[N12] CdGePAs(010) surface in Cc, 8.2 Å thick layer (remark: doubtful: it includes the strain energy of another functional's geometry): surface energy γ = 0.5 J m-2
[r2SCAN meta-GGA] Y7CoIrTe2 in Cm: DOS within ~0.4 eV of E_F = 0.799 states/eV per atom, energy relative to the composition-weighted average of Y7Co2Te2 and Y7Ir2Te2 in their Imm2 forms = 1.804 meV atom⁻¹
[HSE06 hybrid DFT] Cu2AsSe2S(010) surface in Cmc21, 3.7 Å thick layer (remark: doubtful): DOS within ~0.2 eV of E_F = 0.357 states/eV per atom
[r2SCAN meta-GGA] α-CuAlBr4(101) surface, 10.0 Å thick layer: surface energy γ = 0.1 J m-2
[HSEsol] MgAu8Al2 in C2/m: calculated band gap E_g = 0.0 eV
[PET-OMAD-S (machine-learned potential)] W5RuPt4(101) surface in P4/mmm, 10.8 Å thick layer: surface energy γ = 3.0 J m-2
[DFT (PBEsol)] PtAg3 in Pm-3m, Bi substituting for Pt, 1 in 8: DOS within ~0.4 eV of E_F = 0.287 states/eV per atom
[PET-MAD-S 1.6 (machine-learned potential)] elpasolite K2LiAlH6, Sr_K, 1 of 8 replaced: ΔE_sub = -1.1 eV
[r2SCAN meta-GGA] CeZn2Al2 in I4/mmm: DOS within ~0.4 eV of E_F = 0.533 states/eV per atom, spin polarization near E_F = 42.55 %, highest spin magnetic moment among all atomic sites = 0.944 μB
[r2SCAN meta-GGA] BeCdSn2As4 in I-42m: lattice parameter a = 5.904 Å, cell length c = 11.50 Å, volumetric mass density = 5.456 g/cm^3, mean nearest-neighbour (NN) spacing = 2.407 Å, average distance from Sn to its 4 nearest neighbors = 2.633 Å
[DFT (PBEsol)] Zr4AuIn3 in P4/mmm, Na_Zr (next to 8 In and 4 Zr), 1 of 16 replaced: ΔE_sub = 1.2 eV
[HSE06+D3] HfZrS4 in P2/m: calculated band gap E_g = 1.8 eV
[HSE06 hybrid DFT] MgY3Sc3Se8 in R-3m, neutral v_Se (6-fold site), 30-atom supercell, referenced to the pure elements (remark: doubtful: it includes the strain energy of another functional's geometry): energy of formation = 4.1 eV
[HSE06 hybrid DFT] Cs3H2F(100) surface in I4/mmm, 4.3 Å thick layer: calculated band gap E_g = 3.1 eV
[rSCAN] Co6BSnPb in F-43m: magnetic moment = 1.0 μ_B/atom
[r2SCAN meta-GGA] cobaltite (CoAsS), Ge_As, 1 of 8 replaced: lattice parameter a = 5.561 Å, length of lattice vector b = 5.573 Å, cell length c = 5.557 Å, mean dopant–neighbour distance over the 4 closest atoms = 2.369 Å, atomic volume change ΔΩ/Ω_0 = 0.152 %